- OH-terminated amorphous HfO2 (6.7 nm⁻² initially) after OH-to-Cl exchange of 6.7 nm⁻², reaction OH(surface) + HCl(g) → Cl(surface) + H2O(g), 1.20 nm² cell: RPBE//r²SCAN+rVV10 (remark: not checked against measurements; a rebuilt layer, which a real surface needn't reach; one patch of a glass that a learned potential made) average ΔE of reaction over the coverage range from zero to the present coverage -0.05 eV, avg. reaction energy, initial coverage 5.0 nm⁻², final coverage as stated 0.50 eV